{"formula": "K2AlCO7P", "sg": "P2_1/m", "xc": "r2SCAN", "E_f [eV per atom]": -2.37}
{"formula": "intermetallic BaIn", "sg": "Cmmm", "xc": "r2SCAN", "Ba 5p PDOS per atom integrated over occupied states": 6.0, "E_F-referenced center of mass of the occupied Ba 5p partial DOS [eV]": -14.09, "In 5s PDOS per atom integrated over occupied states": 1.6, "E_F-referenced center of mass of the occupied In 5s partial DOS [eV]": -4.97, "In 5p PDOS per atom integrated over occupied states": 2.7, "E_F-referenced center of mass of the occupied In 5p partial DOS [eV]": -1.13}
{"formula": "Mn3PtTe8", "sg": "R-3m", "xc": "r²SCAN+rVV10", "mean Mn Bader volume [Å³]": 12.3, "mean Pt Bader volume [Å³]": 20.0, "mean Te Bader volume [Å³]": 33.4}
{"formula": "BaAg2SnSe4 (barium silver tin selenide)", "sg": "Ama2", "xc": "r²SCAN+rVV10", "E_f [eV per atom]": -0.85}